{"compound": "CdHgSeTe", "space_group": "Pm", "method": "DFT-r2SCAN", "ΔEf [eV atom⁻¹]": -0.43}
{"compound": "BaCa2S3", "space_group": "P-3m1", "method": "RPA@r2SCAN", "ΔEf [eV atom⁻¹]": -2.47}
{"compound": "IPTe", "space_group": "P3m1", "method": "PET-MAD-S 1.6+D3(BJ) (machine-learned potential)", "ΔEf [eV atom⁻¹]": -0.09}
{"compound": "YSc4InN6", "space_group": "P-3m1", "method": "SCAN", "remark": "doubtful: it includes the strain energy of another functional's geometry", "ΔEf [eV atom⁻¹]": -1.75}
{"compound": "Ag2CaS2", "space_group": "I41/amd", "method": "DFT-PBEsol", "ΔEf [eV atom⁻¹]": -0.86}
{"compound": "OSc3Ta", "space_group": "Pm-3m", "method": "DFT (LDA)", "ΔEf [eV atom⁻¹]": -1.24}
{"compound": "B2IrN2NiY2", "space_group": "P-4m2", "method": "DFT-r2SCAN", "ΔEf [eV atom⁻¹]": -1.31}
{"compound": "PbSi6C", "space_group": "P3m1", "method": "DFT (LDA)", "ΔEf [eV atom⁻¹]": 0.43}